| compound | space group | functional | remark | maximum zone-center phonon frequency (no LO-TO splitting) [cm⁻¹] |
|---|---|---|---|---|
| Ag2SnTiS4 | Pmn21, No. 31 | PET-OMat-S (machine-learned potential) | without LO-TO splitting | 410 |
| HfTa5W6 | Immm, No. 71 | DFT (PBEsol) | without LO-TO splitting | 192 |
| MnRh2Al3 | P4/mmm, No. 123 | r2SCAN meta-GGA | doubtful; without LO-TO splitting | 395 |
| RbKNaSb | F-43m | PET-OMat-S (machine-learned potential) | without LO-TO splitting | 120 |
| V3Mo2Pd | P4/mmm, No. 123 | DFT (PBEsol) | without LO-TO splitting | 299 |
| Pb5SnTe6 | C2/m, No. 12 | PET-OMat-S (machine-learned potential) | without LO-TO splitting | 101 |
| BaAg5Zn2 | Immm | DFT (PBEsol) | without LO-TO splitting | 203 |
| Sc7Co2S2 | Imm2, No. 44 | DFT (PBEsol) | without LO-TO splitting | 290 |
| BaIr2 | P4332, No. 212 | SevenNet-l3i5 (machine-learned potential) | without LO-TO splitting | 232 |
| BaHfAu2Ga2 | P-6m2, No. 187 | DFT (PBEsol) | without LO-TO splitting | 202 |
| Pt2NiCu5 | R3m, No. 160 | EAM (force field) | without LO-TO splitting | 275 |
| Cs2Rh2NiS4 | Fmmm, No. 69 | MACE-MPA-0 (machine-learned potential) | doubtful: it relaxed to a cell whose proportions differ from the given one's by over 8%; without LO-TO splitting | 355 |
| InGaF6 | R-3, No. 148 | PET-MAD-S 1.6 (machine-learned potential) | without LO-TO splitting | 618 |
| SrLaAgIn | F-43m, No. 216 | DFT (PBEsol) | without LO-TO splitting | 124 |
| MnCo4Al5 | P4/mmm, No. 123 | MACE-MPA-0 (machine-learned potential) | without LO-TO splitting | 367 |
| TiRh2Si | I4/mmm, No. 139 | MACE-MPA-0 (machine-learned potential) | without LO-TO splitting | 293 |